Simulation summary

| crystal | space group | case | method | remark | result | measured |
|---|---|---|---|---|---|---|
| Mo2Ta | Cmcm | - | SevenNet-0 (machine-learned potential) | - | atomic volume 17 A^3/atom | - |
| Al2SrO4 | C2 | +1.5% biaxial strain parallel to (010), zero out-of-plane strain | r²SCAN | - | average nearest-neighbour interatomic distance 1.867 angstrom; shortest Sr–neighbor distance in the first coordination shell 2.528 angstrom; largest Sr–ligand distance in the first coordination shell 2.755 angstrom | - |
| Rh3Sc2Y | P4/mmm | - | PET-OMAD-S (machine-learned potential) | without LO-TO splitting | highest Γ-point phonon frequency 286 cm-1 | - |
| Ru3Ag2Co3 | P3m1 | - | r²SCAN | not the ground state | ρ_calc 10.62 g/cc; average nearest-neighbour interatomic distance 2.553 angstrom; a-axis length 2.670 angstrom; cell parameter along the c axis 17.61 angstrom; average nearest-neighbor distance at the 12-coordinate Ru site 2.677 angstrom | - |
| CuCoLaCa | C2 | - | GGA-PBEsol | - | atomic volume 22 A^3/atom | - |
| HgZnSe2 | I-42d | - | WC | doubtful: it includes the strain energy of another functional's geometry | enthalpy of formation -0.4 eV atom⁻¹ | - |
| Ga2In2As3Sb | Amm2 | - | PET-OMat-S+D3(BJ) (machine-learned potential) | - | atomic volume 27 A^3/atom | - |
| ordered Sn0.75Ge0.25Se2 | P2/m | - | rVV10 | - | atomic volume 26 A^3/atom | - |
| AlNiCo2 | P4/mmm | uniaxial strain ε = -1% along [110] | PET-OMat-S (machine-learned potential) | without LO-TO splitting | highest Γ-point phonon frequency 346 cm-1 | - |
| CrCoCu2O4 | C2/m | (001) plane strained biaxially by +1.2% | GGA-PBEsol | - | max. Γ phonon freq. (computed cell) 716.9 cm-1; maximum local spin moment 2.384 μB; strain energy E_s 2.143 meV atom⁻¹; average in-plane stress (tensile positive) 2.814 GPa | - |
| PtRh7 | Fm-3m | - | BEEF-vdW | - | atomic volume 14 A^3/atom | - |
| double perovskite ScBa2SbO6 | - | (001) plane strained biaxially by +0.75% | r²SCAN | - | static dielectric constant ε_0 21 | unstrained ScBa2SbO6 (tetragonal): static permittivity 24.3 (at 1 MHz) |